{"formula": "hexagonal 4H-SiC grown at T = 2175 °C (anion share 1) and doped to 10^19.5 cm⁻³ with beryllium and to 10^19.5 cm⁻³ with nitrogen", "xc": "VASP (PBEsol)", "acceptor ionization energy [eV]": 0.251, "log10 concentration at the solubility limit (at./cm³)": 19.18, "chemical potential excess over saturation [eV]": 0.115}